Calculations on Zr<sub>2</sub>CuAgN<sub>2</sub>S<sub>2</sub> (#6) with r2SCAN meta-GGA yield a magnetic moment of 0.00 μB/atom. With r2SCAN meta-GGA, we obtain for Ni4Si3 (Pnma) a magnetic moment of 0.00 μB/atom. With r2SCAN meta-GGA, we obtain for rhenium dinitride (ReN<sub>2</sub>) (#127) a magnetic moment of 0.00 μB/atom. With HSE06+D3, we obtain for GeSb<sub>2</sub>Se<sub>5</sub> (#14) a magnetic moment of 0.00 μB/atom.